First-principles data

LDA run on Au2In2SnSb in R3m finished: enthalpy of formation = -0.10 eV/atom
r2SCAN run on SrPdFeSb2 in F222 (remark: doubtful: it includes the strain energy of another functional's geometry) finished: enthalpy of formation = -0.55 eV/atom
PET-OMAD-S (machine-learned potential) run on Ti4C3Sb in R-3m finished: enthalpy of formation = -0.87 eV/atom
HSE06 run on Rb2AgAsF6 in Fm-3m (remark: doubtful: it includes the strain energy of another functional's geometry) finished: enthalpy of formation = -2.21 eV/atom
PBEsol run on φ-AgIn2 in I4/mcm finished: enthalpy of formation = -0.06 eV/atom
r2SCAN+SOC run on Zr2PbC in P6_3/mmc finished: enthalpy of formation = -0.84 eV/atom
MACE-MPA-0 (machine-learned potential) run on InGa6N7 in R3m finished: enthalpy of formation = -0.41 eV/atom
HSE06 run on Nb2CoNi2Si4 in P3m1 finished: enthalpy of formation = -0.16 eV/atom
LDA run on C34H54S2 in P-1 (remark: doubtful: it includes the strain energy of another functional's geometry) finished: enthalpy of formation = -0.23 eV/atom
PBEsol run on LiScHf2O6 in R3 finished: enthalpy of formation = -3.40 eV/atom
r2SCAN run on Sr3ZrTiRuO9 in Amm2 finished: enthalpy of formation = -3.01 eV/atom
r2SCAN run on Ni5Cu2Sn in I4/mmm (remark: doubtful: it includes the strain energy of another functional's geometry) finished: enthalpy of formation = -0.02 eV/atom
PBEsol run on Pd6SbTe2 in I4mm finished: enthalpy of formation = -0.37 eV/atom
vdW-DF-C09 run on HfZrSi2 in P4/mmm finished: enthalpy of formation = -0.69 eV/atom
PBEsol run on Ba2Ni2Sn in C2/c finished: enthalpy of formation = -0.23 eV/atom
PET-MAD-S 1.6 (machine-learned potential) run on MgAlInS2Te2 in C2 finished: enthalpy of formation = -0.94 eV/atom
PET-OMAD-S (machine-learned potential) run on KLiTlBi in R3m finished: enthalpy of formation = -0.33 eV/atom
PBEsol run on Fe7Mn in Pmmm finished: enthalpy of formation = 0.03 eV/atom
PBEsol run on Pt5Ag in P4/mmm finished: enthalpy of formation = 0.01 eV/atom
LDA run on La6InPb2 in P-62m (remark: doubtful: it includes the strain energy of another functional's geometry) finished: enthalpy of formation = -0.47 eV/atom
HSE06 run on ZrNbMnFe in F-43m finished: enthalpy of formation = 0.43 eV/atom
optB88-vdW run on Ta2Nb3Ag in Cmmm (remark: doubtful: it includes the strain energy of another functional's geometry) finished: enthalpy of formation = 0.13 eV/atom
r2SCAN run on BaPd4O8 in R-3m finished: enthalpy of formation = -0.84 eV/atom
r2SCAN run on gallium(II) sulfide (GaS) in P6_3/mmc, starting from the wurtzite structure finished: enthalpy of formation = -0.41 eV/atom; vs measured: GaS (hexagonal, P63/mmc): formation enthalpy = -209.2 kJ/mol (298 K)
LDA run on Ga2AlPTe3 in Cm (remark: doubtful: it includes the strain energy of another functional's geometry) finished: enthalpy of formation = -0.30 eV/atom
PBEsol run on Zr3AlO in Cmcm finished: enthalpy of formation = -1.37 eV/atom
PET-MAD-S 1.6 (machine-learned potential) run on AuGaTe2 in I4/mcm (remark: doubtful: it relaxed to a cell whose proportions differ from the given one's by over 8%) finished: enthalpy of formation = 0.05 eV/atom
SevenNet-0 (machine-learned potential) run on Mg2TiVIr2Zn2 in P-4m2 finished: enthalpy of formation = -0.35 eV/atom
rev-vdW-DF2 run on ZrNbMo2S8 in P-6m2 finished: enthalpy of formation = -1.14 eV/atom
r2SCAN run on Ce4CuPt3In2 in Amm2 finished: enthalpy of formation = -0.90 eV/atom
rev-vdW-DF2 run on W2VS4Te2 in P3m1 finished: enthalpy of formation = -0.67 eV/atom
MACE-MPA-0 (machine-learned potential) run on LaCu2BiS4 in P2/m finished: enthalpy of formation = -0.70 eV/atom